Simulation summary

C2EuO6Sr (space group #160) was studied in r²SCAN, where its mass density equals 4.69 g/cm3, its energy above the convex hull of competing phases equals 32 meV/atom and its E_coh equals 6.02 eV per atom.
Within r²SCAN, Ba3CrTe5 (space group #193) is found to have a mass density of 5.92 g/cm3, an energy above the convex hull of competing phases of 58 meV/atom, an E_coh of 3.81 eV per atom and a density of states at the Fermi level of 0.21 per eV per atom.